First-principles data

An Al-on-Zn substitution (Al$_{Zn}$) in MgZn$_7$Se$_8$ (F-43m) (an ordered alloy, on the 24g site with 4 Se neighbours at a mean 2.46 Å) was studied in hybrid DFT (HSE06), where its closest aluminum–selenium distance, charge state +1 equals 2.40 Å and its Al off-site displacement, q = +1 equals 0.01 Å.